DFT results

Compound; Space group; Theory; ΔE(VB1–VB2) [eV]
Ca(HSeO₃)₂·H₂O; P-1, No. 2; r2SCAN; 0.12
Li3CeCl7; Cm; r2SCAN+rVV10; 0.07
K2NaZn2H5C4O14; P21/c; r2SCAN+rVV10; 0.00
NH₄LiBeF₄; Pna2₁, No. 33; r2SCAN; 0.00
ZrP₂O₇; Pnnm, No. 58; r2SCAN; 0.00
K₃ReO₄ (potassium rhenium oxide); I-42m, No. 121; r2SCAN; 1.41
TlZrF₅ (thallium zirconium fluoride); P2₁/c, No. 14; r2SCAN; 0.09
Li4Tb3DyTe8; R-3m; r2SCAN+rVV10; 0.00
Li₂CaOsO₆ (lithium calcium osmium oxide); P2₁/c, No. 14; r2SCAN; 0.00
Rb2PmSmTe4; P2/m; r2SCAN+rVV10; 0.00
HgInAlSe₄ (mercury indium aluminum selenide); I-4, No. 82; r2SCAN+rVV10; 0.00
CuScSe₂ (copper scandium selenide); Pnma, No. 62; r2SCAN; 0.00
LiLuPdSi (lithium lutetium palladium silicide); F-43m, No. 216; r2SCAN; 0.55
C₂₆H₂₄CdF₂N₈O₁₀; P-1, No. 2; r2SCAN+rVV10; 0.01
BiAgSF₂; Cmcm, No. 63; r2SCAN; 0.44
Cs₂NdSmSe₄ (cesium neodymium samarium selenide); P2/m, No. 10; r2SCAN+rVV10; 0.00
C₆H₈BaO₁₀S₂; P-1, No. 2; r2SCAN+rVV10; 0.11
HfTl₂Br₄F₂; C2/m, No. 12; r2SCAN+rVV10; 0.11
CsK₂Tl₃F₆ (cesium potassium thallium fluoride); C2/m, No. 12; r2SCAN; 0.40
Ag₃TeSe₃Br; R3m, No. 160; r2SCAN+rVV10; 0.47
Cs₄CdCl₆ (cesium cadmium chloride); R-3c, No. 167; r2SCAN+rVV10; 0.00
C₁₅H₁₅Cl₂N₃O₄; P-1, No. 2; r2SCAN+rVV10; 0.02
Rb₃K₂InI₆ (rubidium potassium indium iodide); C2/m, No. 12; r2SCAN+rVV10; 0.96
LiAgSn₂Br₆ (lithium silver tin bromide); R3, No. 146; r2SCAN+rVV10; 0.19